Calculated properties

[SevenNet-l3i5 (machine-learned potential)] Ti5NbAl2C4 (space group P3m1): formation energy from the elements = -0.8 eV atom⁻¹
[HSE06] orthorhombic HfCrPt4 (space group #47) (remark: not the ground state; doubtful): formation energy from the elements = -0.7 eV atom⁻¹
[vdW-DF-cx] cubic LiNbCu4 (space group #216): formation energy from the elements = 0.2 eV atom⁻¹
[LDA] orthorhombic PbSi3CGe3 (space group #25): formation energy from the elements = 0.3 eV atom⁻¹
[MS0] tetragonal Nb6Mn4AgPd (space group #139): formation energy from the elements = -0.1 eV atom⁻¹
[GGA-PBEsol] tetragonal Cs2N3I (space group #127): formation energy from the elements = -0.7 eV atom⁻¹
[MS2] PdAuAgIn (space group I-4m2) (remark: doubtful: it includes the strain energy of another functional's geometry): formation energy from the elements = -0.3 eV atom⁻¹
[GGA-PBEsol] Cu3Au3Ga2 (space group Fmmm): formation energy from the elements = -0.1 eV atom⁻¹
[WC] HfSiC2 (space group P63mc): formation energy from the elements = -0.1 eV atom⁻¹
[GGA-PBEsol] KScO2 (space group P4/nmm): formation energy from the elements = -2.8 eV atom⁻¹
[PET-MAD-S 1.6 (machine-learned potential)] Au3Cu (space group Pmm2): formation energy from the elements = 0.0 eV atom⁻¹ [measured: Au3Cu (phase not stated): formation enthalpy -16.1 kJ/mol (298 K)]
[vdW-DF2] monoclinic Cu2HgIn2Se3S2 (space group #8): formation energy from the elements = -0.4 eV atom⁻¹
[RPA@r2SCAN] orthorhombic VW (space group #65): formation energy from the elements = -0.1 eV atom⁻¹
[GGA-PBEsol] rhombohedral La2BiAs (space group #166): formation energy from the elements = -1.3 eV atom⁻¹
[GGA-PBEsol] trigonal SrAlSi2 (space group #164): formation energy from the elements = -0.3 eV atom⁻¹
[GGA-PBEsol] rhombohedral Sb3Se2 (space group #166): formation energy from the elements = -0.1 eV atom⁻¹